Simulation summary

[DFT-r2SCAN] HfBiBaKO6 (F-43m): formation energy = -2.5 eV/atom
[r2SCAN+U] MnBeF4 (I4_1/amd): r2SCAN+U full-QHA orientation-averaged linear expansion coefficient α_L(300 K) = 10.5 ×10⁻⁶ K⁻¹, r2SCAN+U ratio −α_neg/α_pos of mode contributions to thermal expansion at 300 K = 9 %
[r2SCAN+rVV10] Al2Zn3Sb2Te3 (Imm2): density = 5.10 g cm⁻³, ΔE vs. competing phases = 8 meV/atom, E_coh = 2.97 eV/atom
[DFT-r2SCAN] Li3NbS4 (I-42m): mean atomic volume = 22 Å³ per atom